rhombohedral MoS2 (0001) with a 4H SiC (0001)A overlayer
functional: r2SCAN+rVV10 with HSE06 band edges
ΔE_v (film relative to the substrate): -1.48 eV
ΔE_c (film relative to the substrate): 0.25 eV

Hg1 Na4 P2 [R-3m, no. 166]
functional: r2SCAN+rVV10 and r2SCAN
electron polaron mass: 1.0 m0

Ba3AlP3 [Cmce]
functional: HSE06+SOC
a-axis electrical conductivity per relaxation time σ/τ of the undoped material at 600 K: 8.6e-06 ×10¹⁸ per Ω m s
b-axis electrical conductivity per relaxation time σ/τ of the undoped material at 600 K: 2.1e-05 ×10¹⁸ per Ω m s
undoped electrical conductivity over relaxation time along the c axis at 600 K: 2.6e-05 ×10¹⁸ per Ω m s

Cr1 Ge1 S3 [P21/m, no. 11]
functional: r2SCAN+SOC
orbital moment μ_L of Cr for b-axis magnetisation: -0.016 μ_B
chromium orbital moment m_orb for the [1 0 0.29] spin direction: -0.015 μ_B

RhPtGe4 [C2/c]
functional: DFT-r2SCAN
asymmetry parameter of the electric field gradient at Rh: 0.79
EFG V_zz (Pt): -13.4 ×10²¹ V/m²
asymmetry parameter of the electric field gradient at Pt: 0.89

Cd1 Cu2 Ge1 S1 Se3 [Cm, no. 8]
functional: DFT-r2SCAN
u_rms(Ge) along a at 298 K: 0.095 Å
root-mean-square displacement of germanium atoms along b at 298 K: 0.094 Å
rms vibrational amplitude of germanium in the c direction at 298 K: 0.092 Å
u_rms(Se) along a at 298 K: 0.106 Å
root-mean-square displacement of selenium atoms along b at 298 K: 0.101 Å
rms vibrational amplitude of selenium in the c direction at 298 K: 0.106 Å

As3 Ge1 Rh4 Sr2 [P-4m2, no. 115]
functional: DFT-r2SCAN
distance to the convex hull: 60 meV atom⁻¹

Ga1 Hf1 Ir2 [I4/mmm, no. 139]
functional: DFT-r2SCAN
magnitude of the Hf quadrupole coupling constant: 507 MHz
highest nuclear quadrupole resonance frequency of hafnium: 109 MHz

Fe1 Ni3 Zn2 [P4/mmm, no. 123]
functional: r2SCAN+SOC
MAE per unit volume: -0.44 MJ/m³
magnetic anisotropy energy (MAE): -0.063 meV per magnetic atom

hexagonal Pd2Si (10-10)/tetragonal YVO4 (100) interface
functional: r2SCAN+rVV10
remark: this method failed a lab check: work of separation
work of separation per unit area: 1.11 J/m²

Ag2 Ga1 In1 Se2 Te2 [C2, no. 5]
functional: GW (G0W0 from r2SCAN)
calculated energy gap: 1.31 eV

Bi1 La1 O4 [C2/c, no. 15], valence-band holes
functional: HSE06+SOC
Seebeck coefficient at 900 K and a carrier concentration of 1e+18 cm⁻³: 883 μV K⁻¹
Seebeck coefficient at 900 K and a carrier concentration of 1e+19 cm⁻³: 685 μV K⁻¹
Seebeck coefficient at 900 K and a carrier concentration of 1e+20 cm⁻³: 487 μV K⁻¹
Seebeck coefficient at 900 K and a carrier concentration of 1e+21 cm⁻³: 291 μV K⁻¹